Computed values

[r2SCAN] Rh(Zr) Σ11 (113)/[1-10] symmetric tilt grain boundary, fcc Rh host with Zr at the boundary, Rh-site substitution at the loosest site, GB area per solute 0.84 nm² (remark: this method missed its lab check): segregation energy from a substitutional site in bulk Rh (negative if bound) = -0.28 eV